Simulation summary

Within r²SCAN, Li substituting for Zn at an undissociated screw dislocation in zinc monosulfide in F-43m, no. 216 (Burgers vector 1/2⟨110⟩, line along ⟨110⟩, core structure: shuffle set, in the middle of a six-membered ring, one defect per 15.2 Å of line) is found to have a nearest-neighbor distance of Li in bulk, q = -1 of 2.36 Å and a Löwdin partial charge of Li in the bulk for the -1 charge state of 0.61 e.